transition-state theory on RPBE//r2SCAN+rVV10 gives the etch step (*NH)(*O)2SiF + HF(g) + H2O(g) → (*NH)(*O)SiF2 + *OH + H2O(g) (HF breaking the Si-O back bond, with H2O as the proton's relay; NH in place of one of the site's O neighbours) on single-silanol-terminated (101) surface of α-cristobalite SiO2 with a hydroxyl density of 4.9 nm⁻² (1.63 nm² supercell) (remark: r2SCAN+rVV10 missed its lab check on barriers; this method's largest rise lies between other states) a common logarithm of the rate coefficient in s⁻¹ for crossing the barrier from the adsorbed state at 25 °C of -14.6, a common logarithm of the rate coefficient in s⁻¹ for crossing the barrier from the adsorbed state at 250 °C of -3.5 and a common logarithm of the rate coefficient in s⁻¹ for crossing the barrier from the adsorbed state at 600 °C of 2.5.